According to r²SCAN+rVV10 on rescaled rev-vdW-DF2 geometries, Sn in place of one Si atom in the top plane of the Si/Ti-terminated C54-TiSi2(131) surface (axes a < b < c) (remark: the same calculation in rev-vdW-DF2 missed its lab check on pure metals) has an energy to substitute tin for silicon, with solid α-tin and solid silicon as reservoirs of -0.09 eV and a segregation energy ΔE_seg referenced to a like site 4.6 Å beneath the surface (negative values favour this site) of -1.44 eV.